| compound | case | method | remark | ¹⁷O quadrupole coupling constant (C_Q) [MHz] |
|---|---|---|---|---|
| amorphous InGaZnO4 generated with a cooling rate of 270 K/ps | O atom (bonded to 1 In, 1 Ga and 1 Zn; 2.76 Å from the defect) at an O vacancy holding two H (charge 0; as two H on metals; the missing O was bonded to 2 In, 1 Ga and 1 Zn; nearest metals Ga at 1.8 Å, In at 2.2 Å, In at 2.3 Å, Zn at 2.3 Å and In at 3.6 Å) | HSE06 on r²SCAN geometries | such values missed their lab check; a learned potential made the glass | -2.68 |